crystal & space group & case & functional & remark & A_iso(⁶⁹Ga) [MHz] & Ga-69 dipolar hyperfine constant A_dip (A∥ = A_iso + 2A_dip) [MHz] \\
\hline
wurtzite GaN & P63mc & B on Ga's site next to a vacancy of Ga, charge 0, spin 3/2, about C1 symmetry, nucleus: Ga with 4 N at 1.92 to 1.99 Å, 3.62 Å from the atom with the most spin & DD-PBE0 on HSE06 geometries & the isotropic part lacks core polarization & -32.9 & 0.24 \\